Compound & Symmetry & Method & Computed bandgap [eV] \\
\hline
potassium barium oxide K2Ba2O3 & No. 166 & hybrid DFT (HSE06) & 3.80 \\
GaO3Sb & No. 148 & hybrid DFT (HSE06) & 4.26 \\
rubidium zinc tin sulfide Rb12Zn17SnS24 & No. 5 & DFT (r2SCAN) & 2.24 \\
Sc2CI2 & P-3m1 & hybrid DFT (HSE06) & 0.74 \\
Cs2PtSTe2 & No. 12 & hybrid DFT (HSE06) & 1.18 \\
CsCaAs & P4/nmm & r2SCAN+rVV10 & 1.91 \\
S5TeW3 & No. 8 & DD-RSH-CAM with spin-orbit coupling & 1.04 \\
lanthanum yttrium nitride LaYN2 & No. 129 & hybrid DFT (HSE06) & 0.62 \\